Simulation summary

Calculations on Sn7Ir3 in Im-3m with DFT (PBEsol) yield an optical reflectance for 589 nm light of 54.79 %, a real part of the complex refractive index at 589 nm of 5.124, an extinction coefficient κ (λ = 589 nm) of 2.798, a real part of the complex refractive index at 193 nm of 1.139 and an extinction coefficient κ (λ = 193 nm) of 2.706.
With rVV10, we obtain for C3H6N8 in P-1 a lowest q = 0 optical phonon frequency ν_opt (minus sign if imaginary) of 51.52 cm^-1.